Q: What does r²SCAN give for Ag substituting for V in CV2 in P-3m1 (1 in 18)?
A: The ΔE_sub is 3.68 eV.